Q³ α-cristobalite SiO₂(101) surface (4.9 SiOH nm⁻²), loss peak (mostly the antisymmetric C-H stretch of CH3 bonded to O) in the infrared difference spectrum (after less before, reacting groups only, field normal to the surface, 20 cm-1 line width) of the step O-Hf(OMe)3* + H2S → O-Hf(OMe)2(SH)* + MeOH (earlier: Hf(OMe)4 monomer binds at O-H and loses OMe as MeOH), 1.6 nm² per periodic cell by r2SCAN+rVV10 (remark: such values missed their lab check in r2SCAN+rVV10; the product may have lower forms) -> ω_harm 3062 cm-1